Formula; System; Method; Remark; Surface excess stress parallel to the cell edge of length 5.90 Å (positive values indicate tension) [N/m]; Surface stress τ transverse to the 5.90 Å unit-cell edge (τ > 0 tensile) [N/m]; Magnitude of the surface shear stress along the 5.90 Å cell edge [N/m]
isolated slab of 6 cation layers cleaved from bulk rutile TiO₂ (P42/mnm) along the (100) plane; 2×2 in-plane cell, uptake of 1 NH₃ per face per 54 Å²; r2SCAN+rVV10; not checked against measurements; 1.61; -1.28; 0.00